According to r2SCAN+rVV10, the (011) monoclinic As<sub>2</sub>Ca surface in P2<sub>1</sub>/m has a surface energy per unit area of 0.71 J m-2. According to r2SCAN+D4, monoclinic Ge<sub>8</sub>Hf<sub>5</sub>Sc<sub>3</sub>Se<sub>24</sub>Y in Cm (species: O2) has an energy release (−ΔE) on reactive uptake of O<sub>2</sub> of 7.79 eV per molecule and a first-step gravimetric O<sub>2</sub> capacity of 3.6 %. According to evGW0, hexagonal Cl<sub>9</sub>KNb<sub>2</sub> in P6<sub>3</sub>/mmc has a calculated band-gap energy of 2.34 eV. At the DFT (r2SCAN) level, tetragonal ruthenium(IV) oxide (RuO<sub>2</sub>) in I-42d shows a net spin moment of 0.00 Bohr magnetons per atom. According to r2SCAN+rVV10, trigonal GePt<sub>2</sub>Rh<sub>3</sub> in P3m1 has a crystallographic density D<sub>x</sub> of 15.01 g/cm^3, an energy above the lowest-energy combination of other phases of 105 meV atom⁻¹, a cohesion energy of 5.75 eV per atom and an electronic density of states at the Fermi level N(E<sub>F</sub>) of 0.92 per eV per atom. According to r2SCAN+rVV10, rhombohedral In<sub>7</sub>P<sub>8</sub>Tl in R3m has an average volume per atom of 25.9 A^3/atom. According to DFT (r2SCAN), trigonal O<sub>6</sub>Ru<sub>2</sub>Sr in P-31m has a degree of elongation of the equilibrium particle shape of 1, a flatness of the equilibrium crystal shape of 1.23, a mean surface energy of the equilibrium morphology of 0.90 J m-2 and an energy of formation for a particle 5 nanometres in size of -1.566 eV per atom. According to DFT (r2SCAN), monoclinic O<sub>17</sub>Pb<sub>12</sub> in P2/m has an enthalpy of formation of -1.12 eV per atom. According to DFT (r2SCAN), tetragonal C<sub>4</sub>Ti<sub>4</sub>W in I4/m (face: (0 0 1)) has a mean surface energy of the equilibrium morphology of 1.97 J m-2, a proportion of the equilibrium particle surface occupied by the dominant facet type of 63 %, a flatness of the equilibrium crystal shape of 1.14, a degree of elongation of the equilibrium particle shape of 1, a Wadell sphericity of the Wulff polyhedron of 0.82 and an energy of formation for a particle 5 nanometres in size of -0.596 eV per atom. According to DFT (r2SCAN), Ti8NbSi15O47N in P1 has a calculated band-gap energy of 3.34 eV. According to DFT (r2SCAN), the (100) surface of LiNi3Sn2 in Pnnm (no spin) has a work function φ of 4.04 eV. At the DFT (r2SCAN) level, Mn2Co5Ir13 in R3m shows a net spin moment of 0.03 Bohr magnetons per atom. According to DFT (r2SCAN), monoclinic Cu<sub>5</sub>F<sub>2</sub>Li<sub>2</sub>Na<sub>3</sub>O<sub>6</sub> in P2<sub>1</sub>/m (remark: the magnetic order is undecided) has a net spin moment of 0.11 Bohr magnetons per atom. According to DFT (r2SCAN), AlCMo<sub>2</sub> MAX phase in P6<sub>3</sub>/mmc has a modulus of rigidity (G) of 129 GPa and a Young's modulus (Y) of 322 GPa. According to DFT (r2SCAN), the (10-17) rhombohedral Rh<sub>2</sub>TeZn surface in R-3m has a surface energy per unit area of 0.86 J m-2. At the hybrid DFT (HSE06) level, monoclinic BeO<sub>9</sub>Si<sub>4</sub> in Cc shows a calculated minimum direct band gap of 7.62 eV, a crystallographic density D<sub>x</sub> of 2.31 g/cm^3 and an energy above the lowest-energy combination of other phases of 32 meV atom⁻¹. According to r2SCAN, against HSE06's band edges, substitutional Be on the Al site in triclinic Al<sub>5</sub>GaIn<sub>5</sub>S<sub>17</sub>ScTe in P1 has a depth of the defect's deepest level from the nearer band edge of 0.60 eV and a depth of the impurity acceptor level above the top of the valence band of 0.60 eV. According to RPBE, the (10-11) hexagonal B<sub>2</sub>Co<sub>3</sub>Y surface in P6/mmm has a ΔE<sub>ads</sub> of undissociated N<sub>2</sub> at the RPBE level of -0.92 eV. According to r2SCAN+U, a neutral vacant O site in trigonal NiO<sub>6</sub>TeTi in P-31c has a change in net magnetic moment per vacancy of 0.00 μB. According to the study of doping limits (r2SCAN+rVV10, against HSE06's band edges), Hf2Pt2SnGe in I-42d has an upper limit of the Fermi level under n-type doping, measured down from the CBM of -0.21 eV. At the DFT (r2SCAN) level, trigonal Al<sub>2</sub>Au<sub>5</sub>Mg<sub>2</sub>PdZn<sub>2</sub> in P-3m1 shows an enthalpy of formation of -0.46 eV per atom. At the r2SCAN+U level, tetragonal Mn<sub>2</sub>O<sub>12</sub>PbTi<sub>3</sub> in P-42<sub>1</sub>m shows a modulus of rigidity (G) of 104 GPa and a Young's modulus (Y) of 269 GPa. According to r2SCAN+rVV10, hexagonal CaInPTe in P6<sub>3</sub>mc has an enthalpy of formation of -0.91 eV per atom. According to DFT (r2SCAN), the (101) surface of PdSe in P42/mmc has a r²SCAN adsorption energy E<sub>ads</sub> of molecularly adsorbed CH<sub>4</sub> of -0.23 eV. At the r2SCAN+rVV10 level, cinnabar mercuric telluride shows an enthalpy of formation of -0.15 eV per atom. In experiments on HgTe (F-43m), the formation enthalpy is -33.9 kJ/mol (298 K). At the hybrid DFT (HSE06) level, monoclinic AgGeH<sub>3</sub>I<sub>3</sub>P in Cc shows a calculated band-gap energy of 2.32 eV. According to DFT (r2SCAN), Si3N4 in C2/m has an enthalpy of formation of -1.19 eV per atom. In experiments on Si3N4 (β, P63), the formation enthalpy is -827.8 kJ/mol. According to r2SCAN+rVV10, monoclinic Ga<sub>4</sub>KNa<sub>3</sub>Te<sub>8</sub> in C2 has an average volume per atom of 32.4 A^3/atom. At the r2SCAN+rVV10 level, CsHf8Nb8Si16Sb9Te7 in Cm shows a mean surface energy of the equilibrium morphology of 0.43 J m-2, a proportion of the equilibrium particle surface occupied by the dominant facet type of 77 %, a flatness of the equilibrium crystal shape of 6.85, a degree of elongation of the equilibrium particle shape of 1, a Wadell sphericity of the Wulff polyhedron of 0.54 and an energy of formation for a particle 5 nanometres in size of -0.490 eV per atom. According to DFT (r2SCAN), the (001) tetragonal GeNbTh surface in P4/nmm has a r²SCAN adsorption energy of CO of -2.39 eV, a r²SCAN adsorption energy of NH<sub>3</sub> of -0.78 eV and a ΔE<sub>ad</sub>(CO) − ΔE<sub>ad</sub>(NH<sub>3</sub>) from DFT with r²SCAN of -1.61 eV. According to DFT (r2SCAN), a C interstitial in orthorhombic Ni<sub>4</sub>ScSi in Cccm has a binding energy (BE) of one additional C atom of -1.15 eV, a V(host + one C atom) − V(host) of 1.1 Å^3 and a change in total magnetization of the cell upon insertion of one C atom of 0.00 μB. According to DFT (r2SCAN), the (0001) rhombohedral GaGeNi surface in R-3m (without spin polarization) has a surface energy per unit area of 0.93 J m-2.